Computed values

HSE06 gives Lu2Cd(NO3)8 (No. 82) a mean atomic volume of 18.5 Å³/atom.

HSE06 predicts that CoSc2VN4 (P-1) has a mean atomic volume of 10.3 Å³/atom.